{"compound": "NbPtSSe₃", "space_group": "P3m1", "system": "neutral sulfur interstitial (Sᵢ), 24-atom supercell, referenced to the pure elements", "method": "r2SCAN", "remark": "doubtful: it includes the strain energy of another functional's geometry", "energy of formation [eV]": 1.73}
{"compound": "MoWTe₄", "system": "2D sheet", "method": "LDA", "EA [eV]": 3.84}